{"formula": "B2Mo3", "sg": "P4/mbm, No. 127", "case": "Cu_Mo (12-fold site), on 1 of 18 sublattice sites", "xc": "PET-MAD-S 1.6 (machine-learned potential)", "ΔE_sub [eV]": 0.28}
{"formula": "Au2CaSn2Sr", "sg": "P-3m1, No. 164", "case": "Ba_Sr, on 1 of 6 sublattice sites", "xc": "HSE06", "ΔE_sub [eV]": -0.09}
{"formula": "VMo4GeSi2", "sg": "C2/c", "case": "Al substituting for Ge, 1 in 4", "xc": "MACE-MPA-0 (machine-learned potential)", "ΔE_sub [eV]": -0.52}
{"formula": "rock-salt SeSn", "sg": "Fm-3m, No. 225", "case": "Br_Se, on 1 of 16 sublattice sites", "xc": "HSE06", "remark": "doubtful: it includes the strain energy of another functional's geometry", "ΔE_sub [eV]": 0.28}
{"formula": "MoSe2Te2Ti", "sg": "P3m1, No. 156", "case": "As_Se (next to 3 Ti), on 1 of 8 sublattice sites", "xc": "LDA", "ΔE_sub [eV]": 1.53}
{"formula": "Sn2SrTe3", "sg": "C2/m, No. 12", "case": "Sb_Te (site 1 of 2), on 1 of 15 sublattice sites", "xc": "optB86b-vdW", "remark": "doubtful: it includes the strain energy of another functional's geometry", "ΔE_sub [eV]": 1.51}
{"formula": "alpha-GeTe", "case": "Zn_Ge, on 1 of 16 sublattice sites", "xc": "AM05", "remark": "doubtful: it includes the strain energy of another functional's geometry", "ΔE_sub [eV]": 0.29}
{"formula": "TiSiC2", "sg": "P3m1", "case": "Al substituting for Si, 1 in 9", "xc": "AM05", "remark": "doubtful: it includes the strain energy of another functional's geometry", "ΔE_sub [eV]": 1.27}